{"formula": "wurtzite AlN with Lu on 16.7% of the cation sites", "case": "(0001) film at -2% biaxial strain, one quasi-random Al40Lu8N48 cell", "xc": "r2SCAN+rVV10", "remark": "not checked against measurements", "lattice constant a [Å]": 3.143, "lattice constant c [Å]": 5.129}
{"formula": "2H-WS2", "case": "point defect Sn_W", "xc": "r2SCAN+rVV10 with HSE06 band edges", "transition level above valence band (-1/-2) [eV]": 1.06, "transition level below conduction band (-1/-2) [eV]": 0.52}
{"formula": "Ir(C2H4)2(acac) adsorbed on Ir(211) precovered with 4.4 Al per nm²", "case": "1.82 nm² cell, acac: acetylacetonate", "xc": "r2SCAN+rVV10//rev-vdW-DF2", "remark": "the same calculation in rev-vdW-DF2 missed its lab check on clean surfaces; an adsorbed state may be short-lived; it may split as it lands", "change in adsorption energy from the clean surface (positive if weaker) [eV]": 0.42}
{"formula": "gaseous WO2S", "case": "name: dioxosulfidotungsten", "xc": "ωB97M-V without VV10//ωB97X-D3(BJ)", "remark": "not checked against measurements", "mean static electronic polarizability [Å³]": 9.81}
{"formula": "gaseous BO", "case": "name: boron monoxide", "xc": "binary-encounter-Bethe (BEB) theory on Hartree-Fock orbitals with an ωB97M-V threshold", "remark": "not checked against measurements", "total electron-impact ionization cross section at 15 eV [Å²]": 0.140, "total electron-impact ionization cross section at 20 eV [Å²]": 0.788, "total electron-impact ionization cross section at 30 eV [Å²]": 1.80, "total electron-impact ionization cross section at 50 eV [Å²]": 2.70, "total electron-impact ionization cross section at 70 eV [Å²]": 2.98, "total electron-impact ionization cross section at 100 eV [Å²]": 3.01}
{"formula": "AbC BaC-stacked antiparallel heterobilayer of PtSe2 on ZrS2", "case": "sites lettered from the bottom, anions in capitals, strained to a common lattice", "xc": "optB86b-vdW", "remark": "not checked against measurements", "valence band maximum relative to the vacuum above [eV]": -5.768, "conduction band minimum relative to the vacuum above [eV]": -5.506}
{"formula": "surface reaction CCHCHCHCC_ads → CCCHCHCC_ads + H_ads on NiAl(110), Al/Ni termination", "xc": "RPBE//rev-vdW-DF2", "activation barrier from the adsorbed reactant [eV]": 1.31}
{"formula": "surface reaction Al(C2H5)2Br_ads → Al(C2H5)2_ads + Br_ads on Al3Sc(111), Al/Sc termination", "xc": "harmonic transition-state theory on r2SCAN+rVV10//rev-vdW-DF2", "remark": "the same calculation in rev-vdW-DF2 missed its lab check on barriers; an earlier saddle may be higher; no saddle was found on the path", "log10 of the forward rate constant in s⁻¹ (200 °C)": 13.0, "log10 of the forward rate constant in s⁻¹ (300 °C)": 13.1, "log10 of the forward rate constant in s⁻¹ (400 °C)": 13.1, "log10 of the backward rate constant in s⁻¹ (300 °C, per site at unit coverages)": 11.5, "log10 of the reaction probability per collision from the gas (300 °C)": 0.0}
{"formula": "free-standing (001) slab of polar orthorhombic (Pca21) HfO2 with 6 cation layers", "case": "polar axis c, with 1 × (3 O replaced by 2 N) on each face per 26 Å² cell, faces named by its polarization as cut", "xc": "r2SCAN+rVV10", "remark": "not checked against measurements; the film left that phase as it relaxed, and what it became depends on the search", "excess energy per surface area (mean of both faces, relative to the crystal and free NH3 and H2O at 0 K) [J/m²]": 5.455, "energy relative to the bulk monoclinic (P21/c) phase and free NH3 and H2O at 0 K [meV per cation]": 1531.5, "vacuum level at the polarization's positive face minus that at its negative face [eV]": 1.38}
{"formula": "an O vacancy near the interface of amorphous ZrO2 on amorphous SiO2", "case": "5.6 Å into the amorphous ZrO2 from interface 1, at a site bonded to 3 Zr", "xc": "TASK", "remark": "one site in one model; a lower structure may be missing; the same calculation in HSE06 missed its lab check", "effective correlation energy U (charge +1) [eV]": 0.62}
{"formula": "amorphous indium gallium zinc oxide with an atomic ratio of In:Ga:Zn = 1:2:1", "case": "In atom (bonded to 6 O at 2.11 to 2.27 Å), defect-free, quenched sample 1", "xc": "HSE06 on r2SCAN geometries", "remark": "such values missed their lab check, which had only other elements; a learned potential made the glass; the sign means little, as η is near 1", "quadrupole coupling C_Q of ¹¹⁵In [MHz]": 167}
{"formula": "gaseous Zr(vinyl)(OMe)3⁺", "case": "doublet, cation of: trimethoxo(vinyl)zirconium", "xc": "ωB97X-D3(BJ)", "zero-point energy [eV]": 4.483}
{"formula": "amorphous In-Zn-O with In:Zn = 1:5", "case": "H atom (neighbours Zn at 1.58 Å (which has 3 O), Zn at 1.90 Å (4 O); nearest O at 2.49 and 2.51 Å) at interstitial H (charge -1; as H on metal; nearest metals Zn at 1.6 Å, Zn at 1.9 Å, Zn at 2.4 Å, Zn at 2.4 Å and Zn at 2.9 Å)", "xc": "r²SCAN", "remark": "such values missed their lab check, which had only other elements; a learned potential made the glass; usually not the lowest form at this charge", "quadrupole coupling C_Q of ²H [MHz]": 0.065, "field-gradient asymmetry η": 0.19}
{"formula": "AlN (aluminum nitride)", "case": "O_N–V_N complex, charge -1, spin 1/2, about Cs symmetry, nucleus: Al with 4 N at 1.88 to 1.91 Å, 3.44 Å from the atom with the most spin, mean of 2 alike", "xc": "DD-PBE0 on HSE06 geometries", "remark": "the sign means little, as η is near 1", "quadrupole coupling eQVzz/h of ²⁷Al [MHz]": -2.81}
{"formula": "single-atom Al adsorbate on free-standing penta-PdSe2 monolayer", "xc": "rev-vdW-DF2", "remark": "depends on the cell's size; not checked against measurements", "binding energy of the free neutral atom to the sheet (positive if bound) [eV]": 3.41}
{"formula": "amorphous In-Ga-Zn oxide (In:Ga:Zn = 3:2:1)", "case": "15 O atoms (those within 4 Å of the defect) at an O vacancy holding one H (charge -1; as H on metal; the missing O was bonded to 2 In and 2 Ga; nearest metals In at 2.0 Å, In at 2.3 Å, Ga at 2.3 Å, Ga at 2.3 Å and In at 2.9 Å)", "xc": "r²SCAN", "remark": "not checked against measurements; a learned potential made the glass; it may ionize in a larger cell; metals trap two of the electrons, and in HSE06 such forms are almost never as stable as charge +1; without the cell's charged background, about 0.2 eV higher per unit of positive charge", "mean initial-state O 1s binding-energy shift (relative to the same atoms without the defect) [eV]": -0.01}
{"formula": "amorphous indium gallium zinc oxide with an atomic ratio of In:Ga:Zn = 2:1:1", "case": "Ga atom (bonded to 4 O; 3.86 Å from the defect) at an O vacancy holding one H (charge -1; as H on metal; the missing O was bonded to 3 In and 1 Zn; nearest metals Zn at 1.9 Å, In at 2.2 Å, In at 2.2 Å, In at 2.8 Å and Zn at 3.5 Å)", "xc": "r²SCAN", "remark": "such values missed their lab check; a learned potential made the glass; it may ionize in a larger cell; metals trap two of the electrons, and in HSE06 such forms are almost never as stable as charge +1", "quadrupole coupling C_Q of ⁷¹Ga [MHz]": 12.5, "field-gradient asymmetry η": 0.86}
{"formula": "the reaction C2H5* → CH3* + CH2* on Si-terminated hexagonal MoSi2(10-11)", "xc": "rev-vdW-DF2", "C-C distance in the transition state (breaking bond) [Å]": 2.19, "magnitude of the transition state's imaginary frequency (rigid slab) [cm-1]": 529, "net Bader charge on the adsorbate in the transition state [e]": -0.92, "zero-point correction to the forward barrier [eV]": -0.12}
{"formula": "F on O's site in a stack of orthorhombic Hf0.5Zr0.5O2 between W(001) electrodes with 6.0 more O per nm²", "case": "1.9 Å from the electrode's outer plane at interface 2, at a site bonded to 1 Hf + 2 W, 7.5×10¹³ per cm²", "xc": "r²SCAN", "remark": "one site in one model; not checked against measurements", "formation energy at the electrode's Fermi level (against F2 molecules and O2 molecules) [eV]": -0.21}
{"formula": "amorphous SiO2 of ordinary density, built by bond switching", "case": "reaction Si-O + HF → Si-F + H-O of one molecule with one Si-O bond, at one 1.64 Å bond picked for a low transition state, with the attacked Si bonded to 4 O, and the leaving O to 2 Si at an angle of 129° to the bond", "xc": "r2SCAN+rVV10", "remark": "not checked against measurements; the glass is a bond-switching model", "energy of the molecule beside the bond before it reacts (relative to the free gas and the empty glass) [eV]": -0.60}
{"formula": "amorphous Si3N4 with surface densities of 4.3 NH2 and 4.3 NH per nm²", "case": "reaction [C2H3O2]* + Mo(C6H6)2 → [C2H3O2]Mo(C6H6)* + C6H6 at a full inhibitor layer of acetic acid (bound by AcOH + NH2* → C2H3O2* + NH3; 4.3 per nm²), 1.16 nm² cell, gas at 10 Pa", "xc": "transition-state theory on optB88-vdW//r2SCAN+rVV10", "remark": "not checked against measurements; a structure isn't fully relaxed; from a constrained structure, not a true saddle; its edge-sharing tetrahedra may be unusually reactive; one patch of a glass that a learned potential made; the product can fall back, so it assumes a further step that takes 1 s; the slab has a lower form; the true top may be higher; with estimated vibrations", "log10 of the net rate per site in s⁻¹, ignoring competing reactions (150 °C)": -9.9, "log10 of the net rate per site in s⁻¹, ignoring competing reactions (250 °C)": -7.8, "log10 of the net rate per site in s⁻¹, ignoring competing reactions (350 °C)": -6.1}
{"formula": "a single Cu adatom at an A step (with a square microfacet) of Co(0001)", "xc": "r2SCAN+rVV10", "remark": "this method missed its lab check on metal adatoms", "adsorption energy at the step's foot, from the free atom (negative if bound) [eV]": -3.926}
{"formula": "Cu_i in amorphous GeSe", "case": "charge +1, Fermi level at mid-gap, mean over cells' lowest sites", "xc": "r²SCAN", "remark": "not checked against measurements; a learned potential made the glass", "solution energy (against bulk Cu) [eV]": 0.04, "solution energy (against a free Cu atom) [eV]": -3.86}
{"formula": "bare W(110)", "case": "reaction MoCl5 → MoCl5* (between the inhibitors) at a full inhibitor layer of ethanol (bound by EtOH → C2H5O* + ½ H2; 6.7 per nm²), 1.48 nm² cell", "xc": "optB88-vdW//r2SCAN+rVV10", "remark": "not checked against measurements; the adsorbed precursor is ionized, so this holds only at about one per cell; the inhibitors move aside, over an unknown barrier; the top may be a constrained point on the way into the layer", "activation barrier (from the adsorbed state) [eV]": 1.75}